Q: What does r2SCAN+U give for Ni2TiO4 in I4/mmm?
A: The calculated lowest direct bandgap is 1.90 eV.

Task: estimate the r2SCAN result for HfCu2Zn in Fm-3m.
Answer: shear elastic modulus 51 GPa and Young's modulus 136 GPa

Task: estimate the HSE06 result for KCd4As3 in P4/mmm.
Answer: calculated lowest direct bandgap 0.48 eV

Task: estimate the r2SCAN result for SrEu2BN3 in P4/mmm.
Answer: magnetization M 2.00 μ_B/atom